According to r²SCAN, an In atom (neighbours O at 2.05, 2.11, 2.13, 2.17, 2.42 and 2.43 Å; nearest metal Ga at 3.10 Å; 5.82 Å from the defect) at an O vacancy holding one H (charge 0; as H on metal; the missing O was bonded to 2 In, 1 Ga and 1 Zn; nearest metals Zn at 1.9 Å, Ga at 1.9 Å, In at 2.0 Å, In at 2.4 Å and Zn at 3.2 Å) in a-InGaZnO₄ (cooling rate 3 K/ps) (remark: not checked against measurements; a learned potential made the glass; it may ionize in a larger cell; this method's Ga and In couplings were 30 to 70% too small in two measured radicals; the isotropic part lacks core polarization; this form is never the stable one in HSE06) has a ¹¹⁵In isotropic hyperfine coupling constant of 77.5 MHz, a principal value of A(¹¹⁵In) with the smallest magnitude of 74.0 MHz, a ¹¹⁵In A-tensor principal value (middle by absolute value) of 74.6 MHz and a ¹¹⁵In HFCC (largest-magnitude principal component) of 83.9 MHz.
According to HSE06 on r²SCAN geometries, an In atom (neighbours O at 2.11, 2.15, 2.21, 2.21 and 2.22 Å; nearest metal Ga at 3.13 Å; 2.25 Å from the defect) at an O vacancy (charge +1; the missing O was bonded to 3 In and 1 Zn; nearest metals In at 2.0 Å, Zn at 2.1 Å, In at 2.3 Å, In at 2.3 Å and In at 3.7 Å) in amorphous oxide with a metal composition of In:Ga:Zn = 2:1:1 (remark: not checked against measurements; a learned potential made the glass; it may ionize in a larger cell; this method's Ga and In couplings were 30 to 70% too small in two measured radicals; the isotropic part lacks core polarization; this form is never the stable one in HSE06) has a ¹¹⁵In isotropic hyperfine coupling constant of 638 MHz, a principal value of A(¹¹⁵In) with the smallest magnitude of 618 MHz, a ¹¹⁵In A-tensor principal value (middle by absolute value) of 619 MHz and a ¹¹⁵In HFCC (largest-magnitude principal component) of 679 MHz.
According to HSE06 on r²SCAN geometries, an In atom (neighbours O at 2.10, 2.11, 2.19, 2.19 and 2.21 Å; nearest metal Ga at 2.88 Å; 2.4 Å from the defect) at an O vacancy holding one H (charge 0; as H on metal; the missing O was bonded to 3 In and 1 Ga; nearest metals Ga at 2.2 Å, In at 2.4 Å, In at 2.5 Å, In at 2.6 Å and Zn at 3.1 Å) in amorphous oxide with a metal composition of In:Ga:Zn = 1:2:1 (remark: not checked against measurements; a learned potential made the glass; it may ionize in a larger cell; this method's Ga and In couplings were 30 to 70% too small in two measured radicals; the isotropic part lacks core polarization; this form is never the stable one in HSE06) has a ¹¹⁵In isotropic hyperfine coupling constant of 242 MHz, a principal value of A(¹¹⁵In) with the smallest magnitude of 239 MHz, a ¹¹⁵In A-tensor principal value (middle by absolute value) of 240 MHz and a ¹¹⁵In HFCC (largest-magnitude principal component) of 247 MHz.
According to HSE06 on r²SCAN geometries, an In atom (neighbours O at 2.06, 2.07, 2.13, 2.24 and 2.26 Å; nearest metal Zn at 3.00 Å; 4.82 Å from the defect) at an O vacancy (charge +1; the missing O was bonded to 2 In and 2 Zn; nearest metals In at 2.0 Å, Zn at 2.0 Å, In at 2.5 Å, Zn at 2.7 Å and Zn at 3.1 Å) in amorphous In-Ga-Zn oxide (In:Ga:Zn = 5:1:6) (remark: not checked against measurements; a learned potential made the glass; it may ionize in a larger cell; this method's Ga and In couplings were 30 to 70% too small in two measured radicals; the isotropic part lacks core polarization; this form is never the stable one in HSE06) has a ¹¹⁵In isotropic hyperfine coupling constant of 175 MHz, a principal value of A(¹¹⁵In) with the smallest magnitude of 172 MHz, a ¹¹⁵In A-tensor principal value (middle by absolute value) of 173 MHz and a ¹¹⁵In HFCC (largest-magnitude principal component) of 180 MHz.
At the LAK on r²SCAN geometries level, an In atom (neighbours O at 2.13, 2.17, 2.18 and 2.18 Å; nearest metal Zn at 3.11 Å; 2.03 Å from the defect) with the most spin in its sphere at an O vacancy holding one H (charge 0; as H on metal; the missing O was bonded to 2 In and 1 Zn; nearest metals In at 2.0 Å, In at 2.0 Å, Zn at 3.0 Å, Zn at 3.3 Å and In at 3.7 Å) in amorphous In-Zn oxide (In:Zn = 2:1) (remark: not checked against measurements; a learned potential made the glass; it may ionize in a larger cell; the isotropic part lacks core polarization; this form is never the stable one in HSE06) shows a ¹¹⁵In isotropic hyperfine coupling constant of 4617 MHz, a principal value of A(¹¹⁵In) with the smallest magnitude of 4520 MHz, a ¹¹⁵In A-tensor principal value (middle by absolute value) of 4527 MHz and a ¹¹⁵In HFCC (largest-magnitude principal component) of 4804 MHz.
According to r²SCAN, an In atom (neighbours O at 2.11, 2.14, 2.25, 2.34, 2.38 and 2.41 Å; nearest metal Ga at 3.17 Å; 5.49 Å from the defect) at an O vacancy (charge +1; the missing O was bonded to 3 In and 1 Zn; nearest metals In at 2.2 Å, In at 2.2 Å, Zn at 2.7 Å, In at 2.8 Å and Zn at 3.7 Å) in amorphous oxide with a metal composition of In:Ga:Zn = 10:1:1 (remark: not checked against measurements; a learned potential made the glass; this method's Ga and In couplings were 30 to 70% too small in two measured radicals; the isotropic part lacks core polarization; this form is never the stable one in HSE06) has a ¹¹⁵In isotropic hyperfine coupling constant of 79.7 MHz, a principal value of A(¹¹⁵In) with the smallest magnitude of 78.9 MHz, a ¹¹⁵In A-tensor principal value (middle by absolute value) of 79.0 MHz and a ¹¹⁵In HFCC (largest-magnitude principal component) of 81.0 MHz.
At the HSE06 on r²SCAN geometries level, an In atom (neighbours O at 2.06, 2.13, 2.14, 2.16 and 2.31 Å; nearest metal Zn at 3.05 Å; 4.32 Å from the defect) at an O vacancy (charge +1; the missing O was bonded to 2 In and 2 Zn; nearest metals Zn at 1.7 Å, In at 2.1 Å, Zn at 2.3 Å, In at 2.4 Å and In at 3.8 Å) in amorphous In-Ga-Zn oxide (In:Ga:Zn = 3:1:1) (remark: not checked against measurements; a learned potential made the glass; it may ionize in a larger cell; this method's Ga and In couplings were 30 to 70% too small in two measured radicals; the isotropic part lacks core polarization; this form is never the stable one in HSE06) shows a ¹¹⁵In isotropic hyperfine coupling constant of 91.0 MHz, a principal value of A(¹¹⁵In) with the smallest magnitude of 88.0 MHz, a ¹¹⁵In A-tensor principal value (middle by absolute value) of 89.0 MHz and a ¹¹⁵In HFCC (largest-magnitude principal component) of 96.0 MHz.
According to HSE06 on r²SCAN geometries, an In atom (neighbours O at 2.04, 2.21, 2.23, 2.30 and 2.35 Å; H at 1.93 Å; nearest metal Ga at 3.00 Å; 1.93 Å from the defect) at an O vacancy holding one H (charge 0; as H on metal; the missing O was bonded to 3 In and 1 Ga; nearest metals Ga at 1.8 Å, In at 2.4 Å, In at 2.5 Å, In at 2.6 Å and Ga at 3.4 Å) in amorphous oxide with a metal composition of In:Ga:Zn = 2:1:2 (remark: not checked against measurements; a learned potential made the glass; it may ionize in a larger cell; this method's Ga and In couplings were 30 to 70% too small in two measured radicals; the isotropic part lacks core polarization; this form is never the stable one in HSE06) has a ¹¹⁵In isotropic hyperfine coupling constant of 95.0 MHz, a principal value of A(¹¹⁵In) with the smallest magnitude of 87.0 MHz, a ¹¹⁵In A-tensor principal value (middle by absolute value) of 88.0 MHz and a ¹¹⁵In HFCC (largest-magnitude principal component) of 111 MHz.